With transition-state theory on rev-vdW-DF2//r²SCAN+rVV10, we obtain for the reaction OH* + MeSO3H → O3SMe* + H2O (MeSO3H = methanesulfonic acid) on amorphous SiO₂ with 4.1 OH/nm² (1.45 nm² periodic slab, gas held at 10 Pa) (remark: this method missed its lab check on sticking probabilities; one patch of a glass that a learned potential made; the slab has a lower form) a log10 of the site-normalized net reaction rate in s⁻¹ at 150 °C, with competing channels neglected of 2.5, a log10 of the site-normalized net reaction rate in s⁻¹ at 250 °C, with competing channels neglected of 1.5, a log10 of the site-normalized net reaction rate in s⁻¹ at 350 °C, with competing channels neglected of 0.7 and a log10 of the site-normalized net reaction rate in s⁻¹ at 450 °C, with competing channels neglected of 0.2. Calculations on the reaction O-[C3H9Si]* + MoF6 → O-MoF5* + [C3H9Si]F at a full inhibitor layer of (dimethylamino)trimethylsilane (bound by SiMe3(NMe2) + H* → SiC3H9* + C2H7N; 2.7 per nm²), less one molecule per cell, on amorphous Al₂O₃ with 7.2 OH/nm² (1.11 nm² periodic slab, gas held at 10 Pa) with transition-state theory on r²SCAN+rVV10 (remark: not checked against measurements; an unconfirmed saddle; one patch of a glass that a learned potential made; the slab has a lower form; with estimated vibrations) yield a log10 of the site-normalized net reaction rate in s⁻¹ at 250 °C, with competing channels neglected of -1.5, a log10 of the site-normalized net reaction rate in s⁻¹ at 400 °C, with competing channels neglected of -1.4 and a log10 of the site-normalized net reaction rate in s⁻¹ at 550 °C, with competing channels neglected of -1.2.